First-principles data

GGA-PBEsol gives the neutral point defect Arᵢ in Ag₃TiF₇ (silver titanium fluoride) (R3m) (vs. pure elements, 33 atoms/cell) an E_form of 1.23 eV.
mBEEF gives the neutral point defect V_{Sb} (site 1 of 6) in BiInSb₆Te₁₂ (P1) (vs. pure elements, 40 atoms/cell) (remark: doubtful: it includes the strain energy of another functional's geometry) an E_form of 1.76 eV.
GGA-PBEsol gives the neutral point defect V_{Ca} in UCaO₄ (uranium calcium oxide) (R3̄m) (vs. pure elements, 24 atoms/cell) an E_form of 10.16 eV.
PET-OMAD-S (machine-learned potential) predicts that a neutral Ta-on-Nb antisite in Ta6Nb (R-3) (35-atom cell, Ta-rich) has an E_form of -0.01 eV.
GGA-PBEsol gives the neutral point defect P_{Ga} (site 4 of 5) in Ga₅AlNP₅ (Pm) (vs. pure elements, 24 atoms/cell) an E_form of 2.27 eV.
rVV10 predicts that the neutral point defect V_{Se} (site 1 of 3) in Ga₄Se₃S (P6̄m2) (vs. pure elements, 48 atoms/cell) has an E_form of 2.53 eV.
HSE gives a neutral Pt vacancy in CaYPt2 (P4/mmm) (32-atom cell, from the pure elements) (remark: doubtful: it includes the strain energy of another functional's geometry) an E_form of 1.92 eV.
r²SCAN predicts that the neutral point defect Zn_{Ca} in CaZnSbH (P3m1) (vs. pure elements, 36 atoms/cell) has an E_form of 3.72 eV.
GGA-PBEsol gives the neutral point defect Rh_{Ta} in intermetallic TaRu₂Rh (P4/mmm) (vs. pure elements, 32 atoms/cell) an E_form of 1.97 eV.
PET-OMat-S (machine-learned potential) predicts that a neutral As vacancy (site 1 of 5) in B6As5Sb (Pm) (48-atom cell, from the pure elements) has an E_form of 5.63 eV.
GGA-PBEsol predicts that the neutral point defect V_{S} in Eu₂O₂S (P3̄m1) (vs. pure elements, 30 atoms/cell) has an E_form of 1.19 eV.
GGA-PBEsol gives the neutral point defect Ir_{Ta} in intermetallic TaMnIrRh (I4̄m2) (vs. pure elements, 32 atoms/cell) an E_form of 0.82 eV.
mBEEF gives the neutral point defect V_{Pb} (11-fold site) in Pb₄F₇I (Cmcm) (vs. pure elements, 24 atoms/cell) (remark: doubtful: it includes the strain energy of another functional's geometry) an E_form of 5.75 eV.
r²SCAN predicts that the neutral point defect V_{Pd} in intermetallic PdAu (Pmma) (32-atom cell, Au-rich growth conditions) has an E_form of 0.69 eV.
r²SCAN predicts that the neutral point defect Cu_{Al} (site 2 of 4) in intermetallic Rh₂CuAgAl₈ (P1̄) (vs. pure elements, 24 atoms/cell) has an E_form of -0.32 eV.
PET-MAD-S 1.6 (machine-learned potential) gives the neutral point defect V_{P} (site 3 of 3) in Ca₂Cu₆P₅ (calcium copper phosphide) (I4/mmm) (vs. pure elements, 26 atoms/cell) an E_form of 1.52 eV.